First-principles data

wurtzite GaN with 33.3% Mg and 16.7% Nb on the cation sublattice, zero pressure, single Ga₂₄Mg₁₆Nb₈N₄₈ SQS realization, uniform (no nucleation or domain walls) switching through the layered hexagonal structure; HSE06 on r²SCAN+rVV10 geometries (remark: not checked against measurements); barrier height for polarization switching: 127.1 meV per formula unit
[NbOF₃(H₂O)₂] dissolved in water, S = 0 state in a distorted octahedral environment; ωB97M-V/SMD//B3LYP-D4 with no outer waters; WBI_min(Nb–F): 0.67; WBI_max(Nb–F): 0.71; Nb–O(oxo) Wiberg bond order: 1.86; Nb–O_w Wiberg bond index (min): 0.18; maximum niobium–water bond order (Wiberg): 0.30
β-silicon nitride, Zn_{Si} defect, charge 0, spin 1, about Cs symmetry, nucleus: N with 2 Si at 1.66 to 1.67 Å and 1 Zn at 1.89 Å, 3.17 Å from the atom with the most spin, mean of 2 alike; HSE06 hybrid DFT; ¹⁴N A-tensor eigenvalue of smallest magnitude: 0.28 MHz; ¹⁴N HFC principal value A_ii (second largest in magnitude): 0.90 MHz; largest-magnitude principal component of the nitrogen-14 hyperfine interaction: 3.64 MHz; core contribution to A_iso(¹⁴N): -1.21 MHz
bare Co(0001), surface Co atom (bonded to 9 Co, and to O of the adsorbate; 0.1 Å above the adsorbate-free surface's top heavy atom; one of 9 alike) beside reacted O3 (split into 3 × O (on Co)), coverage 1.19 per nm²; r²SCAN+rVV10 (remark: other products may be lower); shortest Co–Co bond length: 2.39 Å; longest Co–Co bond length: 2.55 Å; Co–O(ads) bond length: 1.85 Å
the aqueous cleavage of the Si-C bond of SiF3-CH2SiH3 (a cluster model of SiC or SiCO) by HF2⁻, 3 further explicit waters, etchant at 1 mol/L, associative path; ωB97M-V/SMD//B3LYP-D4 (remark: this method missed its lab check); ΔG_RC relative to isolated reactants (T = 25 °C): 25.5 kJ mol⁻¹; Gibbs free energy of the first transition state (Si-F bond formation) relative to the separated reactants at 25 °C: 29.2 kJ mol⁻¹; ΔG for forming the first intermediate, an adduct, from the separate reactants at 25 °C: 0.1 kJ mol⁻¹; ΔG_TS2 (Si-F bond forming + H transfer, T = 25 °C, relative to the free reactants): 24.8 kJ mol⁻¹; Gibbs free energy of the second intermediate (adduct) relative to the separated reactants at 25 °C: 18.0 kJ mol⁻¹; Gibbs energy of the third transition state relative to the separated reactants (Si-C breaks and 3 H transfers, 25 °C): 102.5 kJ/mol
bare Cu(111) versus amorphous SiO2 with 4.1 OH per nm², initial uptake of (cyclopentadienyl)tris(dimethylamido)hafnium after the inhibitor trimethoxy(propyl)silane (100 Pa; a full layer wherever it stays), precursor at 10 Pa; transition-state theory on r²SCAN+rVV10 (no better than guessing on published processes) (remark: this method missed its lab check on sticking probabilities; first steps on ideal surfaces, not a film's selectivity; one patch of a glass that a learned potential made; the slab has a lower form; this approach missed its lab check on selectivity; uptake on Cu(111) may be too high); decadic logarithm of the uptake rate ratio r(Cu(111))/r(SiO₂) at 150 °C: 0.0; decadic logarithm of the uptake rate ratio r(Cu(111))/r(SiO₂) at 250 °C: -0.1; decadic logarithm of the uptake rate ratio r(Cu(111))/r(SiO₂) at 350 °C: -0.8
CH₃CHCH₃/Al₃Ti(110) (Al-terminated); rev-vdW-DF2; net charge of the adsorbed species by Bader analysis: -0.70 e; ΔΦ upon adsorption (1 adsorbate per 1.4 nm²): 0.04 eV; highest harmonic vibrational frequency of the adsorbate: 2966 cm-1
wurtzite aluminum nitride (space group P6₃mc, no. 186), Ge_{Al}-Hᵢ, lowest formation energy configuration for each q; HSE06 hybrid DFT (remark: the pair may not be bound; not checked against measurements); (0/-2) transition level above the valence band: 5.11 eV; linear pressure coefficient of ε(0/-2) − E_VBM: 31 meV/GPa; pressure coefficient of the energy separation from the (0/-2) level up to the CBM: 13 meV/GPa
centrosymmetric orthorhombic (Pbcn) Hf₀.₅Zr₀.₅O₂ with Ce dopants on 6.25% of the metal sites, lattice-matched to the polar phase's (001) plane under -3% biaxial strain, own minimum-energy orientation, cation disorder from a single Hf₁₅Zr₁₅Ce₂O₆₄ SQS; DFT (PBEsol) (remark: not checked against measurements); min(a_pc, b_pc, c_pc): 4.909 Å; length of the middle pseudocubic axis: 5.103 Å; length of the longest pseudocubic cell edge: 5.786 Å
bare Mo(110), reaction MoO2Cl2 → MoO2Cl* + Cl* at a full inhibitor layer of diethyl sulfide (bound by Et2S → C2H5S* + C2H5*; 2.6 per nm²), less one molecule per cell,, 1.54 nm² cell, gas at 10 Pa; transition-state theory on r²SCAN+rVV10 (remark: not checked against measurements; an upper limit; the reference layer relaxed to a lower form; with estimated vibrations); log10 of the reactive uptake coefficient at 400 °C: 0.0
silicon-I, Mg_{Si} defect, lowest formation energy configuration for each q; r2SCAN meta-GGA (remark: the spin is unsure); V_rel (q = +1, E_F = VBM): 12.3 Å^3; relaxation volume ΔV_rel of the +1 charge state, Fermi energy at the conduction band edge: 9.4 Å^3; slope of defect formation energy vs. (001) biaxial tensile strain, charge state +1, Fermi level at VBM: -94 meV/%; formation energy change per unit tensile strain under [110] uniaxial stress, q = +1, E_F at the valence band maximum: -44 meV/%
a-Ta₂O₅ (4.7 OH/nm²), reaction O-H* + Ru(EtCp)2 → O-Ru(EtCp)* + EtCpH (Ru(EtCp)2 = bis(ethylcyclopentadienyl)ruthenium) at a full inhibitor layer of (dimethylamino)trimethylsilane (bound by SiMe3(NMe2) + H* → SiC3H9* + C2H7N; 3.9 per nm²), less one molecule per cell,, 1.27 nm² surface unit cell, gas-phase pressure of 10 Pa; transition-state theory on HSE06-D3(BJ)//r²SCAN+rVV10 (remark: not checked against measurements; crowded by its periodic images; one patch of a glass that a learned potential made; the slab has a lower form; with estimated vibrations); log10 of the net rate per site in s⁻¹ at 150 °C, ignoring competing reactions: -27.5; log10 of the net rate per site in s⁻¹ at 250 °C, ignoring competing reactions: -22.7; log10 of the net rate per site in s⁻¹ at 350 °C, ignoring competing reactions: -19.4
SiH3(NMe2) adsorbed on bare W(110), coverage 0.88 per nm², intact; r²SCAN+rVV10; net charge of the adsorbed species by Bader partitioning: -0.65 e; ΔΦ: -0.77 eV
o-HfO₂ (Pca2₁, polar) with 3.12% of O sites vacant and uncompensated, (001) film at 0% biaxial strain, Hf32O62 cell, lowest unconstrained path found for polarization reversal in 32 formula units; r2SCAN meta-GGA (remark: not checked against measurements; a path that begins at a vacancy wasn't tried); barrier height for polarization switching: 40.4 meV per formula unit
gaseous RhMeF2⁺, quartet, cation of: difluoro(methyl)rhodium; ωB97X-D3(BJ); zero point energy (ZPE): 1.098 eV; harmonic frequency of the softest vibrational mode: 80 cm-1; harmonic wavenumber of the highest-frequency mode: 3228 cm-1
InGaZnO4 (space group P2/m), vacancy of Ga, Ga and Zn ordered in rows, charge -2, spin 1/2, about Cs symmetry, nucleus: Ga with 5 O at 1.82 to 2.18 Å, 3.92 Å from the atom with the most spin, mean of 2 alike; PBEsol on HSE06 geometries (remark: this charge is never the stable one; a lower, rearranged state exists; the state is in doubt); ⁶⁹Ga quadrupole coupling constant: -14.2 MHz; spin density integrated over the atom's Voronoi cell: 0.000 electrons